Simulation summary

Pt grain-boundary diffusion in fcc Rh along the Σ5 (310)[001] symmetric tilt boundary | RPBE (remark: the same calculation in r2SCAN missed its lab check) | migration barrier of the Pt_Rh–V_Rh complex in the [001] direction 0.93 eV | migration barrier of the Pt_Rh–V_Rh complex in the [1-30] direction 0.97 eV | Pt interstitial(cy) migration barrier along [1-30] 0.52 eV